Simulation summary

DFT (r2SCAN) run on Na3InCl6 in No. 146 finished: cell volume per atom = 24.9 Å3/atom
rMGGAC run on AgCrTe2 in Cm (remark: not the ground state; doubtful: so small a gap may close between the k-points) finished: computed electronic band gap = 0.10 eV
DFT-PBEsol run on Co7Al in No. 225 finished: heat of formation = -0.07 eV per atom
PET-OMat-S (machine-learned potential) run on Mo4VSTe9 in Cm (remark: doubtful: it includes the strain energy of another functional's geometry) finished: heat of formation = -0.31 eV per atom
DFT (r2SCAN) run on Zr8Zn2GaPd in No. 89 finished: ρ = 7.123 g/cm³, average nearest-neighbor distance = 2.782 Å, length of lattice vector a = 6.840 Å, c = 5.165 Å, average distance from the Zn site to its 10 nearest neighbors = 2.833 Å
DFT (r2SCAN) run on Sc2CrAuC in No. 65, uud state (remark: doubtful) finished: total magnetic moment per atom = 0.15 μB/atom
PET-OMat-S (machine-learned potential) run on Y4Ir3Au in No. 123 finished: elastic tensor component C44 = 49.28 GPa, Poisson's ratio ν_H in the Hill approximation = 0.353, v_L (polycrystal) = 3.805 km/s, polycrystalline transverse sound velocity = 1.814 km/s, Debye temperature derived from elastic moduli = 220.4 K
DFT-PBEsol run on In2Al5Sb6As in R3m (remark: doubtful: the gap is so narrow that the bands may be crossed or inverted) finished: computed minimum vertical band gap = 0.075 eV
AM05 run on CdSe in No. 225 finished: average DOS within approximately ±0.2 eV of the Fermi level = 0.316 states/eV per atom, ⟨v_F⟩ = 4.102 10⁵ m/s
DFT-PBEsol run on Mg4MnPd5 in No. 123 (remark: not the ground state; doubtful) finished: average DOS within approximately ±0.2 eV of the Fermi level = 0.312 states/eV per atom
DFT (r2SCAN) run on CsCl-type MnPd (remark: not the ground state) finished: total magnetic moment per atom = 2.28 μB/atom
DFT-PBEsol run on Pd2TeSeS2 in No. 1, P1 atomic arrangement with 44% mixed pairs finished: cell volume per atom = 21.2 Å3/atom